Computed values

[r2SCAN] trigonal Ac2TeSF2 in P-3m1: hole mass (in the ab plane) = 0.77 m_e, hole mass (along c) = 5.3 m_e